First-principles data

Within PET-OMat-S (machine-learned potential), AsTe2Y3 (No. 164) (-0.75% biaxial strain in the (0001) plane) (remark: without LO-TO splitting) is found to have a highest optical phonon frequency at Γ of 203 cm^-1.
Ga4PAs3 (Amm2) was studied in GGA-PBEsol (remark: without LO-TO splitting), where its highest optical phonon frequency at Γ equals 340 cm^-1.